At the HSE06 level, interstitial P (Pᵢ) diffusion in zinc-blende ZnSe (q=-1) (remark: this method missed its lab check) shows a three-dimensional diffusion barrier of 0.78 eV.
At the RPA+ on HSE06's orbitals level, migration of the As_Si–V_Si pair in 4H-carborundum (q=-2, unpaired electrons: 1) (remark: The program warned of gap_may_close and lost_moment; this method missed its lab check) shows a migration barrier in the (0 0 1) plane of 2.86 eV.
At the HSE06 level, interstitial Hf (Hfᵢ) diffusion in θ-aluminium oxide (q=+2) (remark: r2SCAN's barrier changed by +0.30 eV from the smaller supercell to the larger, so it may not be converged in the cell's size) shows an energy barrier for migration along [0 1 0] of 2.70 eV.
At the CCSD(T) embedded in RPA+ level, Mg migration by the interstitial mechanism in Y2O3 (bixbyite, charge +2) (remark: this method missed its lab check) shows a three-dimensional diffusion barrier of 1.08 eV.
According to RPA+ on r2SCAN's orbitals, interstitial N (Nᵢ) diffusion in zinc-blende boron monoarsenide (q=-1) (remark: r2SCAN's own value at that k-point differs by 0.40 eV from that with the cell's usual sampling, so the defect's levels disperse or its state differs; this method missed its lab check) has a three-dimensional diffusion barrier of 1.49 eV.
At the r2SCAN+rVV10 on a learned potential's paths level, Br vacancy diffusion in Zn₂(TeO₃)Br₂ (Pccn) (ion charge: -1, path: the easiest) shows an E_m of 0.73 eV.
At the RPA+ on r2SCAN's orbitals level, interstitial Mn (Mnᵢ) diffusion in bixbyite indium sesquioxide (q=+2, unpaired electrons: 5) (remark: this method missed its lab check) shows a three-dimensional diffusion barrier of 0.91 eV.
At the CCSD(T) embedded in RPA+ level, interstitial Li (Liᵢ) diffusion in β-gallia (q=+1) (remark: this method missed its lab check) shows a migration energy barrier in the [0 1 0] direction of 0.35 eV.
At the RPA+ on r2SCAN's orbitals level, Cr migration by the interstitial mechanism in C (diamond-cubic, charge 0) (remark: At the highest saddle the closed shell isn't the lowest electronic state) shows a three-dimensional diffusion barrier of 3.00 eV.
At the RPA+ on r2SCAN's orbitals level, interstitial H (Hᵢ) diffusion in β-trisilicon tetranitride (q=+1) (remark: this method missed its lab check) shows a migration energy barrier in the [0 0 1] direction of 1.25 eV.
At the RPA+ on HSE06's orbitals level, O vacancy diffusion in rutile germanium oxide (q=+2) (remark: not checked against measurements) shows a barrier height for a single migration step of 2.42 Å (shortest jump length) of 0.63 eV.
At the r2SCAN level, B migration by the interstitial mechanism in AlAs (F-43m) (zinc-blende, charge -1) shows a three-dimensional migration energy of 0.43 eV.